Computed values

We ran strained cells' levels (r2SCAN, without spin-orbit coupling) on As2Te2Se (No. 166) and found that its deformation potential Ξ of the conduction band is 4.5 eV.

When GeS2 (No. 122) is calculated with strained cells' levels (r2SCAN, without spin-orbit coupling), the deformation potential Ξ of the conduction band is 0.8 eV.